{"formula": "CaCo2Si4O12", "sg": "C2", "xc": "DFT-r2SCAN", "d_avg (Co site to first-shell neighbours) [Å]": 2.009}
{"formula": "CuCoOS", "sg": "Cm", "xc": "DFT-PBEsol", "d_avg (Co site to first-shell neighbours) [Å]": 2.230}